DFT results

Ti on Al's site in MgAl2SiN4 (space group I-42m) (in the growth that favours it most) was studied in r2SCAN with HSE06 band edges (remark: further charges may be stable), where its formation energy with Fermi level at valence band top (charge +1) equals -1.61 eV. The (010) surface of Rb2S5 (space group P212121) (ending in half a plane of Rb2S2 over S, S, S, RbS, RbS, S, S, S and Rb2S2) was studied in r2SCAN+rVV10, where its outer atoms move out from slab middle (S) equals -0.12 Å and its outer atoms move out from slab middle (Rb) equals -0.13 Å. The O self-interstitial in lithium tungsten oxide Li4WO5 (space group P-1, #2) was studied in r2SCAN with HSE06 band edges (remark: further charges may be stable), where its unpaired electrons (charge +3) equals 1, its unpaired electrons (charge +1) equals 1, its unpaired electrons (charge 0) equals 0.00 and its unpaired electrons (charge -2) equals 0.00. The (102) face of ScZrIn2 intermetallic (space group P4/mmm, #123) (ScZrIn2-terminated, with ScZrIn2 beneath) was studied in r²SCAN, where its outer atoms move out from slab middle (In) equals 0.11 Å, its outer atoms move out from slab middle (Sc) equals 0.03 Å and its outer atoms move out from slab middle (Zr) equals -0.15 Å.